Computed values

Calculations on single-atom Bi on a free-standing graphene monolayer with a 4-atom vacancy (central C + 3 first neighbours) with RPBE on r2SCAN+rVV10 geometries (remark: not checked against measurements; assumes that the spin changes freely) yield an energy barrier for passing through the monolayer from the landing site of 2.94 eV.
Calculations on one palladium atom on free-standing monolayer 1H-MoS₂ with one molybdenum vacancy with rev-vdW-DF2 on r2SCAN+rVV10 geometries (remark: not checked against measurements; a trap on the path costs more to leave; leaving the opening costs more) yield an energy barrier for passing through the monolayer from the landing site of 0.00 eV.
Calculations on isolated Mo atom on a suspended pristine 1T-PtSe₂ monolayer with rev-vdW-DF2 on r2SCAN+rVV10 geometries (remark: not checked against measurements; a trap on the path costs more to leave; this method shows no barrier at that structure) yield an energy barrier for passing through the monolayer from the landing site of -0.03 eV.
With r2SCAN+rVV10, we obtain for isolated Sb atom on a suspended pristine 1T-HfS₂ monolayer (remark: not checked against measurements; may not be converged) an energy barrier for passing through the monolayer from the landing site of 3.79 eV.